Computed values

Q: What does DD-r²SCAN give for the Au interstitial in corundum (Al2O3) (energetically preferred configuration in each charge state) (remark: a doubtful state; not checked against measurements)?
A: The V_rel (q = -1, EF = VBM) is 26.0 Å^3, the relaxation volume at charge -1, Fermi level at the bottom of the conduction band is 18.0 Å^3, the dΔE_f/dε for (001) in-plane biaxial strain (positive in tension), q = -1, εF = 0 at the VBM is -737 meV/%, the minimum ∂E_form/∂ε over orientations, uniaxial tension along [100] with lateral relaxation, charge state -1, Fermi level at Ev is -350 meV/% and the strain coefficient of the formation energy (tension positive) for uniaxial loading along [100] with free lateral relaxation, most positive over orientations, charge -1, Fermi level at EV is -193 meV/%.